Calculated properties

An O atom (bonded to 1 In and 2 Ga at 1.83 to 2.12 Å) in amorphous In-Ga-O with In:Ga = 2:1 (defect-free quenched configuration #3) was studied in r²SCAN with semicore states (remark: such values missed their lab check; a learned potential made the glass), where its ¹⁷O quadrupolar coupling constant C_Q equals 4.77 MHz.
cyclo[C(CH3)(SiCl)CHCHCHCH]* + * → cyclo[C(CH3)(Si)CHCHCHCH]* + Cl* on Si-terminated ZrSi2(021), Miller indices referred to axes with c < a < b was studied in r²SCAN+rVV10//rev-vdW-DF2 (remark: the same calculation in rev-vdW-DF2 missed its lab check), where its barrier height from the adsorbed reactant to the transition state equals 0.41 eV.
Within DD-r²SCAN + one-dimensional multiphonon theory with HSE06 coupling, the arsenic-antimony pair (As(Si)–Sb(Si)) in silicon (spin magnetic moments of 0 and 1 μB in charge states +2 and +1, respectively) (remark: the pair isn't bound at some charges; other routes probably dominate; such values missed their lab check badly, and real capture can be far faster) is found to have a hole trapping cross-section at 300 K, direct multiphonon mechanism, trap charge +1 before capture of 1.2e-24 cm².
the gas-phase reaction Rh(C2H4)2(acac) + H2S → RhH(C2H4)2(acac)(SH) (acac: acetylacetonate) was studied in ωB97M-V//ωB97X-D3(BJ) (remark: this method missed its lab check on activation energies), where its ΔH‡(298 K) relative to separated reactants on the singlet surface equals 65.1 kJ mol⁻¹.